compound, symmetry, case, method, remark, energy of formation [eV]
K₄ZnP₂, R3̄m, "neutral Zn-site vacancy, under +1% of biaxial strain in the (0001) plane, 28-atom cell, from the pure elements", r²SCAN, doubtful: it includes the strain energy of another functional's geometry, 2.1
Cu2ZnGeSe4, I-4, "neutral Se interstitial, 32-atom cell, from the pure elements", GGA-PBEsol, doubtful: it includes the strain energy of another functional's geometry, 2.5
hexagonal molybdenum(IV) telluride, -, "neutral Te interstitial, 24-atom cell, Te-rich", r2SCAN+rVV10, -, 3.9
TaNbN2, Pm, "neutral Ta vacancy (site 3 of 3), 24-atom cell, from the pure elements", DFT-LDA, doubtful: it includes the strain energy of another functional's geometry, 5.2
trigonal elemental selenium, P3₁21, "neutral Li interstitial, under +3% of biaxial strain in the (0001) plane, 27-atom cell, from the pure elements", PET-OMat-S+D3(BJ) (machine-learned potential), -, -1.2
ZrVAl₆, P4/mmm, "neutral Zr-site vacancy, 32-atom cell, from the pure elements", GGA-PBE, doubtful: it includes the strain energy of another functional's geometry, 1.7
GaB₆As, C2, "neutral As interstitial, 32-atom cell, from the pure elements", PBEsol+D3(BJ), doubtful: it includes the strain energy of another functional's geometry, 1.4
CuAl6, C2/m, "neutral Cu-on-Al antisite (site 3 of 3), 35-atom cell, Al-rich", GGA-PBE, doubtful: it includes the strain energy of another functional's geometry, 0.0
Zr₂Ta₅C₇, C2/m, "neutral Zr-site vacancy, 28-atom cell, from the pure elements", GGA-PBEsol, -, 5.8
ordered Mg₀.₅Zn₀.₅O, P3m1, "neutral O-site vacancy (site 2 of 8), 48-atom cell, from the pure elements", MACE-MPA-0+D3(BJ) (machine-learned potential), -, 4.2
TaNb₂MoAl₁₂, Pmmm, "neutral antisite Mo on the Nb sublattice, 32-atom cell, from the pure elements", GGA-PBEsol, -, 0.7
NbWSe4, P-6m2, "neutral Nb-on-W antisite, 24-atom cell, from the pure elements", rev-vdW-DF2, doubtful: it includes the strain energy of another functional's geometry, -1.0
Pb₄SnSe₅, C2/m, "neutral Pb-site vacancy (site 2 of 2), 30-atom cell, from the pure elements", DFT-LDA, doubtful: it includes the strain energy of another functional's geometry, 2.0
ordered Ta₀.₅Nb₀.₅P, Pc, "neutral Ta-site vacancy, 32-atom cell, from the pure elements", GGA-PBEsol, -, 4.7
ordered WGe₀.₅Si₁.₅, Amm2, "neutral antisite Ge on the Si sublattice (next to 3 Ge, 2 Si and 5 W), 36-atom cell, from the pure elements", GGA-PBEsol, doubtful: it includes the strain energy of another functional's geometry, 0.7
Na2ZnTaO4, P-6m2, "neutral Na-on-Zn antisite, 32-atom cell, from the pure elements", GGA-PBE, -, -1.5
ordered Sn₀.₂Ge₀.₈, Cm, "neutral Sn-site vacancy, 30-atom cell, Ge-rich", PET-MAD-S 1.6 (machine-learned potential), -, 2.7
ordered Sn₀.₅Ge₀.₂₅Si₀.₂₅O₂, Cmm2, "neutral O-site vacancy (site 4 of 4), 24-atom cell, from the pure elements", SCAN, doubtful: it includes the strain energy of another functional's geometry, 4.3
Pt₃Cd, Pm3̄m, "neutral Cd-site vacancy, 32-atom cell, Pt-rich", PET-OMat-S (machine-learned potential), -, 1.1
ordered SbAsSe₁.₅Te₁.₅, Cm, "neutral Te-site vacancy (site 1 of 3), 30-atom cell, from the pure elements", PBE+D3(BJ), -, 1.8
Al3GaO6, R3, "neutral Ga-on-Al antisite (site 2 of 3), 40-atom cell, from the pure elements", MACE-MPA-0 (machine-learned potential), -, 3.0
YSi₂TaO₈, I4̄m2, "neutral O-site vacancy (site 1 of 2), 36-atom cell, from the pure elements", MACE-MPA-0+D3(BJ) (machine-learned potential), -, 5.9
LaAlO3, I4/mcm, "neutral O vacancy (site 2 of 2), 40-atom cell, from the pure elements", GGA-PBE, -, 6.1
Hf3InN4, Pm-3m, "neutral N vacancy (next to 6 Hf), 32-atom cell, from the pure elements", PET-OMat-S (machine-learned potential), -, 3.7
Al, Fm-3m, "neutral H interstitial, 27-atom cell, from the pure elements", optB86b-vdW, doubtful: it includes the strain energy of another functional's geometry, 0.8
ordered In₀.₇₅Al₀.₂₅P₀.₅As₀.₅, R3m, "neutral antisite Al on the As sublattice (next to 1 Al and 3 In), 32-atom cell, from the pure elements", SevenNet-l3i5 (machine-learned potential), -, 2.1
GeSi₂N₄, P2₁/m, "neutral N interstitial, 28-atom cell, from the pure elements", GGA-PBE, doubtful: it includes the strain energy of another functional's geometry, 4.9
ordered Hf₀.₅Ti₀.₅NbSi₂, R3m, "neutral Nb-site vacancy (site 1 of 2), 32-atom cell, from the pure elements", vdW-DF-cx, doubtful: it includes the strain energy of another functional's geometry, 2.0
NiCoSi₄, R3̄m, "neutral Co-site vacancy, 24-atom cell, from the pure elements", GGA-PBE, -, 2.9
hexagonal Laves phase CaMg₂, -, "neutral Mg-site vacancy (6-fold site), 36-atom cell, Mg-rich", PET-OMat-S (machine-learned potential), -, 0.8
PbMgSeTe, R3m, "neutral Mg interstitial, 28-atom cell, from the pure elements", PET-OMat-S (machine-learned potential), -, 0.9
TiNbCN, P6̄m2, "neutral Nb-site vacancy (next to 5 C), 36-atom cell, from the pure elements", PET-OMAD-S (machine-learned potential), -, 5.3